[r2SCAN] interstitial Mo impurity in carbon-doped silicon oxide (SiCOH) with 2 CH3 per 3 Si, charge state +2, averaged over the lowest-energy site in each cell (remark: this method missed its lab check; the glass is a bond-switching model): d_min(Mo–X), X = any neighbouring atom = 2.15 Å
[r2SCAN] interstitial Mo in amorphous Ta2O5, charge state +1, averaged over the lowest-energy site in each cell (remark: this method missed its lab check; a learned potential made the glass): d_min(Mo–X), X = any neighbouring atom = 2.07 Å
[r2SCAN] hexagonal carborundum (SiC) in P63mc, no. 186, Mo_Si at the Si core of the basal-plane 90° Shockley partial dislocation, 4H polytype, Burgers vector 1/3⟨1-100⟩, line along ⟨11-20⟩, glide plane (0001), core structure: glide set, with the double-period reconstruction, one defect per 12.3 Å of line: shortest interatomic distance from Mo in the bulk crystal (charge state 0) = 2.03 Å, Löwdin atomic charge on Mo in the bulk (q = 0) = 0.96 e, local magnetic moment of Mo in the bulk host, charge state 0 (Hirshfeld partitioning) = 1.46 μ_B, V_rel in bulk (charge state 0) = 7.7 Å³